Computed values

r²SCAN gives PtAu11Zn4 in R3m (remark: doubtful) an average DOS within approximately ±0.4 eV of the Fermi level of 0.332 states/eV per atom.

PBEsol gives Cu_Si in Ir2Si in #62 (1 in every 8 substituted) a ΔE_sub of 2.29 eV.

r2SCAN+rVV10 gives the (010) Au2NiLa2 surface in #12 (8.0 Å thick film) (remark: doubtful: it includes the strain energy of another functional's geometry) a surface energy γ of 1.30 J m-2.

r²SCAN gives the (110) NiPt3Fe2 surface in #123 (5.7 Å thick film) a vacuum work function of 5.06 eV.

HSE06 predicts that Ga2ZnMgSr in #119 has an elastic constant C33 of 86.51 GPa, an elastic constant C44 of 38.12 GPa and a Hill-averaged Poisson ratio of 0.210.

r²SCAN gives the (10-10) Bi2AsTe surface in #166 (6.5 Å thick film) a mean distance to the closest neighbouring atom of 2.891 Å, a separation of the film's two opposite outermost atomic planes of 6.456 Å and a minimum nearest-neighbour distance of 2.710 Å.

PBEsol+SOC gives Fe4YAs2 in #136 an average DOS within approximately ±0.4 eV of the Fermi level of 1.069 states/eV per atom, a maximum site-projected spin moment of 0.628 μB and a max. abs. orbital moment on a single atom of 0.019 μB.

HISS predicts that the (001) SrHN surface in #63 (8.1 Å thick film) has an electron affinity χ of 1.03 eV.

HSE06 predicts that Hg_Tl (9-fold site) in Tl9GdTe6 in #87 (1 in every 18 substituted) has a calculated largest E_g near the Fermi energy of 0.279 eV and a calculated energy gap between occupied and unoccupied states of 0.000 eV.

optB88-vdW predicts that Sc3Pd2In3 in P-62m has an average DOS within approximately ±0.2 eV of the Fermi level of 0.628 states/eV per atom.

PBEsol gives a neutral Te-on-Se antisite (next to 4 Zn) in Hg2Zn5Se2Te5 in P1 (28-atom cell, from the pure elements) a defect formation energy of 0.41 eV.

PBEsol gives Ta3Mo in Fm-3m an average DOS within approximately ±0.4 eV of the Fermi level of 1.071 states/eV per atom.

MACE-MPA-0+D3(BJ) (machine-learned potential) predicts that Al2In2Te5S in #8 has a Hill shear modulus of 11.68 GPa, a Hill Young's modulus E_H of 30.89 GPa, a maximum phonon frequency at Γ (simulation cell) of 331.1 cm-1, a mixing energy relative to InAlS3 and InAlTe3 in the Cmc21 structure of 29.72 meV/atom and a Hill-averaged Poisson ratio of 0.323.

r²SCAN predicts that Mg4ZnCd3S8 in P1 has a hole eff. mass (directional harmonic avg.) of 0.594 m_0 and a mixing energy relative to MgCdS2 and MgZnS2 in the Cm structure of 2.285 meV/atom.

HSE06 predicts that the (100) surface of AgZnAsO4 in I-4 (7.5 Å film) has an electron affinity χ of 4.72 eV.

r2SCAN+SOC gives neutral V_Cu in PtCuSb in #216 (24-atom supercell, referenced to the pure elements) a defect formation energy of 0.27 eV.

HSE06+D3 predicts that Pt2ZrSe5Te in #8 has a mean interlayer spacing ⟨d⟩ of 6.245 Å.

r2SCAN+D3(BJ)-ATM predicts that the (10-10) surface of TaWN in P31m (4.5 Å film) has a vacuum work function of 3.94 eV.

TASK predicts that a thin (110)-oriented layer of Ni2ZrMg (~9 Å thick) has a calculated band gap of 0.00 eV.

BEEF-vdW gives Ni4Co3V in #139 (remark: doubtful: it includes the strain energy of another functional's geometry) a formation energy from the elements of -0.06 eV atom⁻¹.

PBEsol predicts that F_O (next to 1 Ni and 3 Sc) in NiSc4CaO8 in #160 (1 in every 16 substituted) has a net magnetic moment of the simulation cell (spin only) of 3 μB and a maximum site-projected spin moment of 1.485 μB.

mBEEF gives Bi_Ge in melilite-type FeBa2Ge2O7 (1 in every 8 substituted) a net magnetic moment of the simulation cell (spin only) of 17 μB and a maximum site-projected spin moment of 3.814 μB.

PBEsol predicts that Cu5Pt7 in #12 has a bulk modulus of 236 GPa.

PBEsol predicts that Zn2SiGeP3Sb in P1 (remark: doubtful) has a CBM effective mass of 0.35 m_0.